{"formula": "SrMn2F6 (10-11) surface", "sg": "P-31m, no. 162", "case": "3.5 Å thin film", "xc": "r²SCAN+rVV10", "remark": "doubtful: the result may have an error that comes from the set-up or the analysis", "maximum local spin moment [Bohr magnetons]": 4.311}
{"formula": "TiGeO4 (100) surface", "sg": "I-4m2, no. 119", "case": "5.6 Å thin film", "xc": "LDA", "VBM depth below vacuum [eV]": 6.97}
{"formula": "NaTl2MnCl6", "sg": "I4/m, no. 87", "case": "neutral native thallium interstitial (Tl_i), 30-atom supercell, referenced to the pure elements", "xc": "HSE", "remark": "doubtful: it includes the strain energy of another functional's geometry", "E_f [eV]": -0.43}
{"formula": "ZrGe2O6", "case": "(10-11) film, approximately 12 Å thick, indexed in the unit cell of the ordered structure", "xc": "r²SCAN", "electron affinity (EA) [eV]": 3.63}
{"formula": "SnS2", "sg": "R-3m, no. 166", "case": "silicon replacing tin (SiSn) (site 1 of 2), on 1 of 12 sublattice sites", "xc": "PET-OMAD-S (machine-learned potential)", "remark": "doubtful: it includes the strain energy of another functional's geometry", "energy of substitution [eV]": -0.13}
{"formula": "Zr8N2O3", "sg": "C2/m, no. 12", "case": "bismuth replacing zirconium (BiZr) (next to 1 N and 3 O), on 1 of 16 sublattice sites", "xc": "HSE", "density of states N(E) averaged over approximately EF ± 0.4 eV [states/eV per atom]": 0.292}
{"formula": "SrAuAg (11-20) surface", "sg": "P-6m2, no. 187", "case": "9.4 Å thin film", "xc": "r²SCAN", "mean nearest-neighbour distance [Å]": 2.907, "film thickness t from the outermost nuclear positions [Å]": 7.304, "closest atom–atom distance [Å]": 2.707}
{"formula": "Cu4ZnAl3", "sg": "Pmma, no. 51", "case": "indium replacing aluminum (InAl) (site 1 of 3), on 1 of 12 sublattice sites", "xc": "r²SCAN-L", "density of states N(E) averaged over approximately EF ± 0.4 eV [states/eV per atom]": 0.212}
{"formula": "V2W", "sg": "Fd-3m, no. 227", "case": "iron replacing tungsten (Fe_W), 12.5% Fe-doped", "xc": "GGA-PBEsol", "lattice parameter a [Å]": 6.900, "average distance from the impurity site to the 16 nearest atoms [Å]": 2.877, "relative change in volume per atom [%]": -0.888}
{"formula": "SrCa3Au2O4Cl2", "sg": "Pm, no. 6", "xc": "r²SCAN", "remark": "doubtful", "average electron effective mass [m_0]": 0.59}
{"formula": "Hf4ZrTiN6", "sg": "P3, no. 143", "case": "neutral native nitrogen interstitial (N_i), supercell of 36 atoms", "xc": "optPBE-vdW", "density of states N(E) averaged over approximately EF ± 0.4 eV [states/eV per atom]": 0.267}
{"formula": "Ag2MnF5", "sg": "C2/c", "case": "Mg substituting for Ag, 1 in 8", "xc": "MS0", "net spin magnetic moment per cell [Bohr magnetons]": 1, "maximum local spin moment [Bohr magnetons]": 4.610}
{"formula": "RuIr3 (10-11) surface", "sg": "P63/mmc, no. 194", "case": "9.6 Å thin film", "xc": "r²SCAN+SOC", "density of states N(E) averaged over approximately EF ± 0.2 eV [states/eV per atom]": 1.164}
{"formula": "Pd2AuAgSn4", "sg": "P2/m", "case": "neutral Au-on-Pd antisite (next to 2 Au and 6 Sn), 32-atom cell", "xc": "r²SCAN", "density of states N(E) averaged over approximately EF ± 0.4 eV [states/eV per atom]": 0.335}
{"formula": "chalcopyrite AgAlS2", "sg": "I-42d, no. 122", "case": "scandium replacing silver (ScAg), on 1 of 8 sublattice sites", "xc": "HSE", "energy of substitution [eV]": 0.08}
{"formula": "NbWS2Te2", "sg": "Cm, no. 8", "xc": "HSE06+D3(BJ)", "remark": "doubtful: it includes the strain energy of another functional's geometry", "formation enthalpy [eV per atom]": -0.70}
{"formula": "Ta2CSb2", "sg": "R-3m, no. 166", "case": "tungsten replacing tantalum (WTa), on 1 of 14 sublattice sites", "xc": "r²SCAN", "density of states N(E) averaged over approximately EF ± 0.4 eV [states/eV per atom]": 0.419}
{"formula": "BaSrNi4Zn6", "sg": "Amm2, no. 38", "xc": "SevenNet-l3i5 (machine-learned potential)", "speed of sound (shear waves, polycrystal) [km s⁻¹]": 1.896, "elastic Debye temperature θD [K]": 242.9}
{"formula": "CaScSe2", "sg": "P4/nmm, no. 129", "case": "neutral carbon at an interstitial site (C_i), supercell of 32 atoms", "xc": "rMS-RPBEl", "density of states N(E) averaged over approximately EF ± 0.4 eV [states/eV per atom]": 0.299}
{"formula": "TiMoSiGe", "sg": "Pmm2, no. 25", "xc": "HSE", "density of states N(E) averaged over approximately EF ± 0.4 eV [states/eV per atom]": 0.438}
{"formula": "AgZnGaS3 (010) surface", "sg": "Cm, no. 8", "case": "9.5 Å thin film", "xc": "HSE", "mean nearest-neighbour distance [Å]": 2.302, "film thickness t from the outermost nuclear positions [Å]": 8.454, "closest atom–atom distance [Å]": 2.186}
{"formula": "SrLa4 (110) surface", "sg": "I4/mmm, no. 139", "case": "7.8 Å thin film", "xc": "r²SCAN", "surface energy [J/m2]": 0.61}
{"formula": "PbSnSSe (010) surface", "sg": "Cm, no. 8", "case": "18.8 Å thin film", "xc": "LDA", "VBM depth below vacuum [eV]": 4.74}
{"formula": "Sc4S", "sg": "R-3m, no. 166", "case": "nitrogen replacing sulfur (NS), on 1 of 7 sublattice sites", "xc": "HSE", "density of states N(E) averaged over approximately EF ± 0.4 eV [states/eV per atom]": 0.925}